First-principles data

Formula	Symmetry	Theory	Remark	Branch-point energy relative to the valence band maximum [eV]
Sr2WO5	No. 62	an estimate of the branch point (r²SCAN+rVV10)	by a rule for s and p bands	1.99
schafarzikite-type NiSb2O4	-	an estimate of the branch point (r²SCAN+U+rVV10)	by a rule for s and p bands	1.38
Ca2Si5N8	No. 9	an estimate of the branch point (r²SCAN+rVV10)	-	1.68
Sc6IrO12	No. 148	an estimate of the branch point (r²SCAN+rVV10)	by a rule for s and p bands	1.34